First-principles data

When ordered As2Sb2Te0.5Se2.5 (P2/m, No. 10) is calculated with LDA (remark: doubtful: it includes the strain energy of another functional's geometry), the alloy formation enthalpy from the R-3m parent compounds As2Sb2Te3 and As2Sb2Se3 is 14.38 meV/atom.